First-principles data

GGA-PBEsol predicts that cubic MgCdGa$_{4}$O$_{8}$ [F$\bar{4}$3m, #216] has an ε$_{∞}$ (isotropic average) of 4.091, a directionally averaged long-wavelength refractive index of 2.023 and a linear birefringence (e-ray index minus o-ray index) of 0.000.
GGA-PBE gives the (10$\bar{1}$0) surface of lithium-intercalated graphite (LiC$_{6}$) (slab thickness = 11.2 Å) (remark: doubtful: it includes the strain energy of another functional's geometry) a specific surface energy of 3.82 J/m^2.
DFT-LDA gives a 2D sheet of monoclinic HfSnS$_{2}$Se$_{2}$ [P2/m, #10] (1 layer thick) a vacuum work function of 6.04 eV.
DFT-LDA gives orthorhombic Au$_{2}$PbP$_{2}$ (110) [Cmcm, #63] (slab thickness = 9.5 Å) a calculated band gap of 0.00 eV.
GGA-PBE predicts that Co substituting for Ru in hcp Ru [P63/mmc] (4.17% Co) (remark: doubtful: the k-mesh, or the interpolation on it, may be too coarse) has a D(E) averaged from about 0.4 eV below to about 0.4 eV above E$_{F}$ of 0.876 states/eV per atom.
GGA-PBEsol gives orthorhombic Pb$_{2}$SnSe$_{2}$Te [Imm2, #44] a lowest zone-center optical phonon frequency (negative if imaginary) of -50.19 cm⁻¹.
GGA-PBEsol predicts that monoclinic IrSe$_{2}$ [C2/m, #12] has a formation energy of -0.35 eV atom⁻¹.
GGA-PBEsol gives monoclinic InAlO$_{3}$ (100) [C2/m, #12] (slab thickness = 18.9 Å) an electron affinity χ of 4.19 eV.
GGA-PBEsol predicts that tetragonal TiRuNiAl (110) [P4mm, #99] (slab thickness = 10.7 Å) has a vacuum work function of 4.58 eV.
PET-OMAD-S (machine-learned potential) gives tetragonal HfZr$_{3}$O$_{8}$ [I$\bar{4}$2m, #121] a volume of 11.0 Å³ per atom.
GGA-PBEsol predicts that monoclinic Li$_{4}$MgZnSiGeO$_{8}$ [Pm, #6] has a volume of 10.4 Å³ per atom.
DFT-LDA gives monoclinic TiGeSi (001) [C2/c, #15] (slab thickness = 8.7 Å) (remark: doubtful: it includes the strain energy of another functional's geometry) a specific surface energy of 2.06 J/m^2.
r²SCAN gives monoclinic Si$_{2}$GeO$_{6}$ [C2, #5] a volume of 12.9 Å³ per atom.
SevenNet-l3i5 (machine-learned potential) gives orthorhombic NbVO$_{4}$ [F222, #22] a volume of 12.9 Å³ per atom.
optB86b-vdW gives a 2D sheet of orthorhombic Ge$_{2}$SSe [Pmc2$_{1}$, #26] (2 monolayers) (remark: doubtful: it includes the strain energy of another functional's geometry) an energy of cleavage of 0.58 J/m^2.
GGA-PBE gives PbTaSi2C2Ge2 [P2] a density of 6.867 g/cm3, a mean NN distance of 2.161 angstrom, a lattice parameter a of 4.903 angstrom, a unit-cell edge length b of 5.441 angstrom, a unit cell dimension c of 5.732 angstrom and a conventional unit cell angle β of 103.9 degrees.